DFT results

formula  space group  system  theory  remark  result
bixbyite indium(III) oxide  Ia$\bar{3}$  La–vacancy pair moving on the In sublattice, path: the lowest for long-range travel, charge -3  DFT-r2SCAN  not checked against measurements  E$_{mig}$ 2.48 eV
clean Ge(001) 2×1  -  reaction AsH3(g) → AsH2* + H* (dissociative adsorption; AsH2 goes to the Ga atom and H to the Ge atom) at the two atoms of one dimer (bare Ge and bare Ga), 2.56 nm² supercell  r2SCAN+rVV10  this method missed its lab check on barriers; a higher saddle may lie on the way; the adsorbed state is at another site  transition-state energy relative to the adsorbed state 0.79 eV
the aqueous cleavage of the Si-N bond of Si(NHSiH3)3-NH2 (a cluster model of silicon nitride) by HO2⁻ (keeping its O-O bond)  -  3 further explicit waters, etchant at 1 mol/L, associative path  r2SCAN-D4/SMD//B3LYP-D4  this method missed its lab check  G(INT3, adduct) − G(separated reactants) at 25 °C 20.9 kJ/mol; relative Gibbs energy of TS4 (Si-N bond breaking, 25 °C, separated reactants set to zero) 28.5 kJ/mol; Gibbs energy ΔG of the post-reactive complex relative to the reactants at infinite separation (25 °C) -29.9 kJ/mol
α-cristobalite SiO$_{2}$(101) precovered with 4.9 F/nm², with a further 3.7 HF/nm² adsorbed  -  1.63 nm² supercell  HSE06//r2SCAN+rVV10  a rebuilt layer, which a real surface needn't reach  energy of the highest occupied electronic state in the slab's upper half, with the vacuum level at zero -10.23 eV; lowest unoccupied state in the upper half of the slab, referenced to the vacuum level -2.24 eV
an isolated pair of neutral Ne and Pt atoms  -  lowest electronic state found, relative to the separate atoms  scalar-relativistic CCSD(T)  not checked against measurements; lacks spin-orbit coupling, which matters here  E$_{int}$ at R = 0.9 Å 138.3 eV; E$_{int}$ at R = 1 Å 86.39 eV; E$_{int}$ at R = 1.1 Å 53.50 eV; E$_{int}$ at R = 1.2 Å 32.77 eV; E$_{int}$ at R = 1.3 Å 19.91 eV; E$_{int}$ at R = 1.4 Å 12.06 eV
amorphous In-Ga-Zn oxide (In:Ga:Zn = 1:1:4)  -  In atom (bonded to 5 O; 3.79 Å from the defect) at an O vacancy holding one H (charge -1; as H on metal; the missing O was bonded to 2 Ga and 1 Zn; nearest metals Ga at 1.8 Å, Zn at 1.9 Å, Ga at 2.7 Å, Ga at 3.1 Å and Ga at 3.4 Å)  DFT-r2SCAN  such values missed their lab check, which had only other elements; a learned potential made the glass; it may ionize in a larger cell; metals trap two of the electrons, and in HSE06 such forms are almost never as stable as charge +1  ¹¹⁵In NMR quadrupolar coupling parameter C_Q 213 MHz; EFG asymmetry parameter η 0.12
C  Fd-3m  O on C's site next to a vacancy of C, charge -1, spin 3/2, about Cs symmetry, nucleus: C with 4 C at 1.54 to 1.56 Å, 4.71 Å from the atom with the most spin, mean of 2 alike  PBEsol on HSE06 geometries  the ground state is unsure  isotropic HFCC for ¹³C 9.48 MHz; b(¹³C) (where A∥ = a + 2b) 1.26 MHz; spin density integrated over the atom's Voronoi cell 0.030 electrons
O vacancy in amorphous In–Ga–Zn–O with a cation ratio In:Ga:Zn of 3:1:1  -  E$_{F}$ at the CBM, referenced to ½O$_{2}$  DFT-r2SCAN  a learned potential made the glass; not checked against measurements  std. dev. of formation energy over sites, q = +2 0.66 eV
clean Ru(0001)  -  reaction SiMe3(NEt2) → C7H18NSi* + H* (by C-H scission; SiMe3(NEt2) = (diethylamino)trimethylsilane), surface cell area 1.01 nm²  r2SCAN+rVV10  not checked against measurements  ΔE, separated reactants → adsorbed products, annealed surface -2.11 eV
(N$_{2}$)_i in a-InGaO (In:Ga = 1:1)  -  n-type limit with E$_{F}$ at the CBM, vs. N$_{2}$ gas  DFT-HSE06  a learned potential made the glass; not checked against measurements; without dispersion  site-to-site standard deviation of the formation energy E$_{f}$ in the 0 charge state (sites beside voids) 0.51 eV
vacancy of Se beside a vacancy of Se across the layer in free-standing monolayer 2H-MoSe2  -  -  DFT-HSE06  such sites, shapes and spins missed their lab check  net spin polarization N_↑ − N_↓ in the 0 charge state 0.0 μB; net spin polarization N_↑ − N_↓ in the -1 charge state 1 μB
gas-phase dissociative electron attachment e⁻ + Htfac → CF3C(OH)CHCO + CH3⁻  -  parent molecule: trifluoroacetylacetone (enol)  PBE0-D3(BJ)//ωB97X-D3(BJ)  not checked against measurements  E$_{th}$ (thermochemical, 0 K) 3.90 eV
the reaction cyclo[C(CH2CH3)(SiH2)CHCHCHCH]* → cyclo[C(CH2CH3)(SiH)CHCHCHCH]* + H* on Si-terminated IrSi(011) (axes b < a < c)  -  -  RPBE//rev-vdW-DF2  not checked against measurements  ΔE$_{rxn}$ (species adsorbed separately) -0.06 eV
free-standing α-Ga$_{2}$O$_{3}$ in the corundum structure (R$\bar{3}$c, (0001) slab, thickness = 4 cation layers)  -  indexed with a = 5.0 Å, b = 5.0 Å, c = 13.4 Å, no adsorbates  r2SCAN+rVV10  not checked against measurements  cation interlayer distance d_1,2, counted from the surface and averaged over the two sides of the slab 1.798 angstrom; cation interlayer distance d_2,3, counted from the surface and averaged over the two sides of the slab 2.363 angstrom
β-silicon nitride  -  (V$_\text{N}$ + V$_\text{Si}$) complex, nitrogen site having 3 silicon neighbours, mean distance 1.74 Å, excess of spin-up over spin-down worth 0 μB at charge -1 and 1 μB at charge -2, charge -2 relaxed to a metastable form  HISS  one charge is never the lowest (negative U); this method missed its lab check  (-/2-) CTL above the VBM 3.07 eV; (-/2-) CTL below the CBM 3.55 eV
4H-silicon carbide  -  Si$_\text{i}$, 4H polytype, charge -2, C1 symmetry, local vibrational mode: the highest of 4 found about its light atoms, mostly of atoms other than the defect's Si  PBEsol at r2SCAN's lattice  further local modes may be missing; may lie within the host's longitudinal optical band  vibrational frequency in the harmonic approximation 949 cm-1
(In, Nb) co-doped monoclinic HfO$_{2}$ (P21/c) with 12.5% In and 12.5% Nb on the cation sites  -  σ = 0, single SQS configuration, Hf$_{24}$In$_{4}$Nb$_{4}$O$_{64}$  DFT-PBEsol  not checked against measurements  theoretical electronic band gap (counting any defect levels) 2.86 eV
amorphous SiCN:H with a hydrogen content of 39 at.% (simulation cell Si$_{36}$N$_{22}$C$_{28}$H$_{54}$)  -  reaction Si-C + H2S → Si-SH + H-C of one molecule with one Si-C bond, a single 1.92 Å bond, picked for its low TS energy, between the attacked Si (bound to 2 N, 2 C) and the leaving C (bound to 1 H, 3 Si, angles to the bond 93°, 102°, 146°)  rev-vdW-DF2 on r2SCAN+rVV10 geometries  the same calculation in r2SCAN+rVV10 missed its lab check on reaction energies; the glass is a bond-switching model  energy change on reaction, starting from the free gas and the gas-free glass (negative when favoured) -0.44 eV
BaSi  Cmcm  r2SCAN structure, axes c < a < b  r2SCAN + Boltzmann transport with a constant mean free path  this method missed its lab check; the mean Hall coefficient's sign depends on the scattering that is assumed; the bands' parts of the mean Hall coefficient nearly cancel, so unequal scattering could change even its sign; so anisotropic that a polycrystal's value can lie far from the mean  ordinary Hall effect (OHE) coefficient in a weak a-axis magnetic field at 295 K (negative for electrons) -38.3 ×10⁻¹⁰ m³/C; ordinary Hall coefficient for B ∥ b and ω$_{cτ}$ ≪ 1 at 295 K (R$_{H}$ < 0 for electrons) 45.8 ×10⁻¹⁰ m³/C; ordinary weak-field Hall coefficient at 295 K with the field along the c axis (negative for electron-like carriers) -48.9 ×10⁻¹⁰ m³/C; direction-averaged ordinary low-field Hall coefficient R$_{H}$ at 295 K (negative for electrons) -13.8 ×10⁻¹⁰ m³/C
gaseous FeI(CO)3  -  name: tricarbonyliodoiron  ωB97M-V//ωB97X-D3(BJ)  not checked against measurements; a ground state's spin is unsure  ionization energy without geometry relaxation 8.31 eV; EA (adiabatic) 2.59 eV
Hf$_{0.5}$Zr$_{0.5}$O$_{2}$/SiO$_{2}$ gate stack on Si(001)  -  mean line of the regular O atoms inside the amorphous SiO2 on the channel's lower face in a stack  r2SCAN ΔSCF on HSE06 geometries  one small model of the interface; includes this model's interface dipole  ΔBE(O 1s) vs. the interior mean of the a-SiO$_{2}$ on the channel's top surface -0.01 eV
Cu(111) with a terrace Br density of 4.6 per nm²  -  etch step *CuBr + *Br → CuBr2(g) (the Cu is an adatom, and takes Br from the terrace), 0.88 nm² supercell  r2SCAN+rVV10  the saddle may be that of another motion  copper-bromine distance in the transition-state geometry, for the bond that forms 3.38 angstrom; Cu-Br distance at the transition state, a bond that the reaction breaks, shorter of two 2.43 angstrom; Cu–Br distance at the saddle point, longer of two bonds broken by the reaction 2.46 angstrom; ω$_{imag}$ at the TS, lower bound on its absolute value 29 cm-1
MgAgSb (magnesium silver antimonide)  F$\bar{4}$3m  cell and coordinates from the r²SCAN meta-GGA  HSE06 + Boltzmann transport with a constant relaxation time  the same calculation in r2SCAN missed its lab check on Hall coefficients for a constant mean free path; without dispersion, so weakly bound layers or chains may lie too far apart; the mean Hall coefficient's sign depends on the scattering that is assumed  low-field Hall coefficient R$_{0}$ at T = 295 K -4.03 ×10⁻¹⁰ m³/C
hydrolysis of the Ga–Sb bond in the GaSb cluster model Ga(OH)$_{2}$(H$_{2}$O)-SbH$_{2}$ by H2O in aqueous solution  -  hydrolysis in pure H₂O, 3 explicit waters in addition to the reactants  ωB97M-V/SMD//B3LYP-D4  this method missed its lab check; includes the metal's uptake of water; the metal may hold too few waters  E$_{elec}$(RC) rel. to isolated reactants -61.4 kJ/mol; electronic energy of the first transition state relative to the separated reactants (H transfer) 55.8 kJ/mol; electronic energy of the intermediate relative to the separated reactants (with the bond whole and no new group other than water on the metal) 9.8 kJ/mol; electronic energy of the second transition state relative to the separated reactants (Ga-O forms and Ga-Sb breaks) 17.8 kJ/mol; electronic energy ΔE of the product complex referenced to the free reactants -33.4 kJ/mol